Simulation summary

As$_{4}$Ge$_{2}$Sn [I-4] was studied in r2SCAN+rVV10, where its bulk modulus equals 49 GPa.
Within r2SCAN+rVV10, Cs2AuH2 [I4/mmm] is found to have a bulk modulus of 9 GPa.
GaAlAs2 [Pmc21] was studied in r2SCAN, where its bulk modulus equals 74 GPa.
Within r2SCAN, N$_{9}$Zr$_{8}$ [P6$_{3}$/mmc] is found to have a bulk modulus of 233 GPa.
F$_{7}$GaTi [Imma] was studied in r2SCAN, where its bulk modulus equals 34 GPa.
Co$_{2}$Ge$_{3}$Sm$_{3}$ [Cmcm] was studied in r2SCAN, where its bulk modulus equals 89 GPa.
CuNi$_{3}$Pt$_{8}$ [P-3m1] was studied in r2SCAN, where its bulk modulus equals 233 GPa.
BeGeO$_{3}$ [P6$_{3}$cm] was studied in r2SCAN, where its bulk modulus equals 193 GPa.